First-principles data

The Al_Si-B_Si complex in 3C-SiC (polytype 3C, total charge Q = 0, local symmetry Cs) was studied in HSE06 at r2SCAN's lattice, where its mean B–C distance (defect B to 3 C neighbours) equals 1.642 Å.